We ran RPBE on r²SCAN geometries on one impact of a neutral 15 eV Ar atom on Si(100)-(2×1):F with one F per dimer Si atom (θ = 0°, impact point 0.1 Å from the centre of the largest gap among the topmost atoms, trajectory 1.89 Å from Si 1.2 Å beneath the top and 0.15 Å from Si 2.5 Å beneath the top, T = 0 K) (remark: not checked against measurements; one trajectory, not a mean) and found that its lasting energy change (of the relaxed slab and whatever left it, at rest, over the untouched slab and the free projectile) is 5.14 eV. We ran PBEsol on r²SCAN geometries on one impact of a neutral 25 eV Cl atom on fluorinated m-HfO₂(1̄11) (18.3 F/nm²) (incident at 0° to the surface normal, trajectory 1.14 Å from F (height 1.0 Å above the top) and 1.30 Å from Hf (depth 0.5 Å below the top), 0 K slab) (remark: not checked against measurements; one trajectory, not a mean; too near zero to tell its sign) and found that its lasting energy change (of the relaxed slab and whatever left it, at rest, over the untouched slab and the free projectile) is 0.01 eV. When one impact of a neutral 25 eV Ar atom on SiO₂(101) (α-cristobalite) with single silanols at 4.9 nm⁻² (incident at 0° to the surface normal, trajectory 0.60 Å from H (height 0.1 Å above the top) and 1.31 Å from O (depth 0.3 Å below the top), 0 K slab) is calculated with r²SCAN+rVV10 on r²SCAN geometries (remark: not checked against measurements; one trajectory, not a mean), the lasting energy change (of the relaxed slab holding the Ar and whatever left it, at rest, over the untouched slab and the free projectile) is 2.02 eV. We ran RPBE on r²SCAN geometries on one impact of a neutral 5 eV O atom on rearranged form of amorphous Si3N4 with NH2 and NH (incident along the normal, on a line that passes 1.12 Å from N 4.2 Å below the top and 0.41 Å from Si 5.2 Å below the top, slab at 0 K) (remark: not checked against measurements; one trajectory, not a mean; a learned potential made the glass) and found that its lasting energy change (of the relaxed slab holding the O and whatever left it, at rest, over the untouched slab and the free projectile) is -1.05 eV.